Computed values

elementary step *AlH3F + *RuF4 → *RuHF4 + *AlH2F on the Ru(0001) surface by rev-vdW-DF2 (remark: this method puts whole depositions too far uphill) => ΔE_rxn (species adsorbed separately) 0.37 eV